Calculated properties

Formula; Space group; Functional; Result
tetragonal TaFePt6; P4/mmm; DFT (r2SCAN); volume 15.2 Å³ per atom
La4PtSn; P21/m; DFT (r2SCAN); "mean Bader basin volume (La) 29.4 Å³; mean Bader basin volume (Pt) 35.7 Å³; mean Bader basin volume (Sn) 46.7 Å³"
monoclinic CdNiCl4; C2/m; r2SCAN+U+rVV10; "hole density of states mass 4.7 m_e; effective density of valence states at 300 K 2.6e+20 per cm³; distance to the next valence band of its spin 0.01 eV"
monoclinic Ca4Ga2Ge5; P2/m; DFT (r2SCAN); "reflectance (450 nm) 51 %; reflectance (550 nm) 50 %; reflectance (633 nm) 44 %; reflectance (650 nm) 43 %"